DLPNO-CCSD(T)/CBS//B3LYP-D4 plus ωB97M-V/SMD solvation gives the aqueous cleavage of the Si-Si bond of SiH2(OH)-Si(OH)3 (a cluster model of silicon) by HF (3 further explicit waters, etchant at 1 mol/L, associative path) (remark: this method missed its lab check) a Gibbs energy barrier at 25 °C (largest rise from the reactants or any minimum reached first, even off the path) of 98.6 kJ/mol and a log10 of the Eyring rate per bond in s⁻¹ (25 °C, 1 mol/L of etchant) of -4.5.

ωB97X-D3(BJ) predicts that the gas-phase ligand exchange Ni(CH2CHCH2)2 + Al(CH3)3 → Ni(CH2CHCH2)(CH3) + Al(CH2CHCH2)(CH3)2 has a Ni-C distance (new bond in the first product) of 1.89 Å, a Ni-C Mayer bond order (new bond in the first product) of 0.93, a Hirshfeld charge on the Ni in the first product of 0.18 e, a Al-C distance (new bond in the second product) of 2.00 Å, a Al-C Mayer bond order (new bond in the second product) of 1.48 and a Hirshfeld charge on the Al in the second product of 0.49 e.

scalar-relativistic MP2 predicts that a neutral Mg atom interacting with a neutral Al atom in vacuum (lowest-lying state found, measured from the free-atom dissociation limit) (remark: not checked against measurements) has an interaction energy (1.4 Å apart) of 12.51 eV, an interaction energy (1.5 Å apart) of 9.485 eV, an interaction energy (1.6 Å apart) of 7.149 eV, an interaction energy (1.8 Å apart) of 3.967 eV, an interaction energy (2 Å apart) of 2.093 eV and an interaction energy (2.2 Å apart) of 0.798 eV.

r2SCAN+rVV10 gives the band of the O-H stretch of hydrogen-bonded OH bonded to two Hf (3 modes per cell) on hydroxylated monoclinic HfO2(-111), with 2.3 terminal OH and 2.3 bridging OH per nm² (1.3 nm² cell) (remark: not checked against measurements) an infrared intensity (per cell, field normal to the surface) of 120 km/mol.

r2SCAN+rVV10 gives initially bare RuAl(110), after adsorbing 1.0 H per nm² (1.00 nm² cell) (remark: r2SCAN+rVV10's magnetism here may be an artefact) a number of broken back bonds in the cell of 0.0.

ωB97M-V/SMD//B3LYP-D4 predicts that Si–N bond cleavage by F⁻ in the silicon nitride cluster model Si(NH$_2$)(OH)$_2$-N(SiH$_3$)$_2$ in aqueous solution (extra explicit waters: 3, etchant: 1 M, mechanism: associative) (remark: this method missed its lab check) has a Gibbs energy of the reactant complex relative to the separated reactants (25 °C) of 19.5 kJ/mol, a Gibbs energy of the first transition state relative to the separated reactants (Si-F forms, 25 °C) of 41.4 kJ/mol, a Gibbs energy of the intermediate relative to the separated reactants (adduct, 25 °C) of 30.7 kJ/mol, a Gibbs energy of the second transition state relative to the separated reactants (Si-N breaks, 25 °C) of 80.2 kJ/mol and a Gibbs energy of the product complex relative to the separated reactants (25 °C) of -9.2 kJ/mol.

ωB97M-V/C-PCM//B3LYP-D4 predicts that Si–O bond cleavage in Si(OH)$_2$F-OSiH$_3$ (SiO$_2$ cluster model) by HO$_2$⁻ in aqueous solution with the anion's O–O bond left intact (extra explicit waters: 3, etchant: 1 M, mechanism: associative) (remark: this method missed its lab check) has a Gibbs energy barrier at 25 °C (largest rise from the reactants or any minimum reached first) of 63.5 kJ/mol and a log10 of the Eyring rate per bond in s⁻¹ (25 °C, 1 mol/L of etchant) of 1.7.

r2SCAN-D4//ωB97X-D3(BJ) predicts that gaseous WFCl (name: chlorofluorotungsten) (remark: the singlet is spin-contaminated, so the true gap is probably about twice this; a ground state's spin is unsure) has an electronic energy of the singlet relative to the triplet of -0.13 eV.

r2SCAN+rVV10 predicts that a 5-layer stack of MoS2 in AbA BcB AbA BaB AbA stacking (sites lettered from the bottom, anions in capitals) (remark: not checked against measurements) has a valence band maximum relative to the vacuum above (at Γ) of -5.503 eV, a share of the valence band maximum on layer 1 from the bottom of 9 %, a share of the valence band maximum on layer 2 from the bottom of 39 %, a share of the valence band maximum on layer 3 from the bottom of 35 %, a share of the valence band maximum on layer 4 from the bottom of 15 % and a share of the valence band maximum on layer 5 from the bottom of 2 %.

RPBE ΔSCF on r2SCAN+rVV10 geometries predicts that a surface Mo atom (bonded to 10 Mo, and to Mo of the adsorbate; level with the adsorbate-free surface's top heavy atom) beside reacted MoF6 (split into F4Mo (on Mo) and 2 × F (on Mo)) on clean Mo(110) surface (adsorbate coverage of 0.89 per nm²) (remark: its lab check passed, but had no case like this; other products may be lower) has a core-level Mo 3d5/2 binding energy (from the Fermi level, calibrated to one measured line) of 227.58 eV and a core-level Mo 3d5/2 binding-energy shift (relative to the substrate's own line) of -0.32 eV.

r2SCAN predicts that interstitial O$_2$ in a-InGaZnO$_4$ (at a site beside a void where it rests at charge 0 as a triplet O2 molecule, with O bonded to Zn at 2.47 Å, and O bonded to In at 2.52 Å, In at 2.59 Å) (remark: a learned potential made the glass; not checked against measurements, and a related check on crystals missed; one site in one model) has an effective correlation energy U of 0.33 eV.

r2SCAN+rVV10 predicts that an inhibitor layer of butanethiol (bound by BuSH → C4H9S* + ½ H2) on clean Cu(111) surface (supercell area 1.48 nm², surface density 0.7 molecules per nm²) has a mean length of the S-Cu bonds to the surface of 2.25 Å, a mean Bader charge of a molecule's largest adsorbed fragment of -0.37 e and a change in the cell's dipole moment from the uninhibited surface (positive if its positive end points outward) of 0.53 e Å.

HSE06 on r2SCAN geometries gives an O atom (bonded to 2 Ga and 1 Zn; 3.54 Å from the defect) at interstitial H (charge +1; as a hydroxyl; nearest metals Ga at 2.5 Å, Zn at 2.6 Å, Zn at 2.6 Å, Zn at 2.7 Å and Zn at 2.7 Å) in amorphous In-Ga-Zn-O (In:Ga:Zn = 1:3:2) (remark: such values missed their lab check; a learned potential made the glass) a quadrupole coupling C_Q of ¹⁷O of 5.23 MHz.

HSE06 gives tetragonal P42/nmc Hf$_{0.5}$Zr$_{0.5}$O$_2$ with Gd substituting 12.5% of the cation sites and charge-compensating vacancies on 3.12% of the O sites (fully relaxed, single Hf$_{14}$Zr$_{14}$Gd$_4$O$_{62}$ SQS) (remark: not checked against measurements; the tetragonal cell is distorted, and is tetragonal only on average; nearer to cubic than to tetragonal; 4f levels left out) a calculated band gap (counting any defect levels) of 5.64 eV.

PBE0-D3(BJ)/SMD//B3LYP-D4 predicts that Si nitride Si-N scission by H$_3$PO$_4$ (SiF$_3$-N(SiH$_3$)$_2$ cluster, aqueous phase) (extra explicit waters: 3, etchant: 1 M, mechanism: associative) (remark: this method missed its lab check; the change with temperature is unreliable; ωB97M-V's Si-N barriers are far below those from measured etch rates) has a log10 of the Eyring rate per bond in s⁻¹ (80 °C, 1 mol/L of etchant) of 5.4 and a log10 of the Eyring rate per bond in s⁻¹ (160 °C, 1 mol/L of etchant) of 4.7.

PBE0-D3(BJ) gives the gas-phase reaction ZnH(NiPr2) → Zn + HNiPr2 (remark: not checked against measurements) a reaction enthalpy at 298 K of 3.0 kJ/mol and a reaction entropy at 298 K and 1 bar of 118 J/(mol K).